| crystal | symmetry | system | theory | remark | result |
|---|---|---|---|---|---|
| monoclinic ZrO2 | P21/c | F on O's site next to a vacancy of O | DFT-HSE06 | - | charge-state transition level (2+/3+) referenced to the VBM 3.55 eV; charge-state transition level (2+/3+) under the CBM 1.65 eV; charge-state transition level (1+/2+) referenced to the VBM 3.81 eV; charge-state transition level (1+/2+) under the CBM 1.40 eV; charge-state transition level (0/1+) referenced to the VBM 4.70 eV; charge-state transition level (0/1+) under the CBM 0.51 eV |
| PZT 25/75 (Pb4ZrTi3O12) | I4mm | (310)-oriented surface, terminated by a half layer of O, with Pb2Ti2O2 beneath, from the bulk band edges | DFT-HSE06 | - | ionization energy 6.52 eV |
| InAlAs2 | R3m | (01-18) surface, ending in InAlAs over As, from the bulk band edges | DFT-HSE06 | - | CBM depth below vacuum 3.84 eV |
| Gd2Ti0.75Sn1.25O7 | Fd-3m | random solid solution | DFT-r2SCAN | - | ΔHf -3.09 eV atom⁻¹ |
| Nb3Sc11O24 | P1 | Fe_{Sc}, site 1a at 0.53 0.28 0.18, in the growth that favours it most | r2SCAN with HSE06 band edges | further charges may be stable | defect formation energy at the valence band maximum (q = -3) 13.17 eV |
| Ba2BN2F | Pnma | N_{F} | r2SCAN with HSE06 band edges | - | number of unpaired spins in charge state 0 2; number of unpaired spins in charge state -1 1; number of unpaired spins in charge state -2 0.00 |
| silver zinc diphosphate (Ag2ZnP2O7) | P4_2/mnm | (001)-oriented surface, terminated by a half layer of Ag, with 7 O beneath, from the bulk band edges | DFT-HSE06 | - | ionization energy 6.33 eV |
| RuMnSe2 | P-4m2 | - | r2SCAN+rVV10 | - | ΔHf -0.36 eV atom⁻¹ |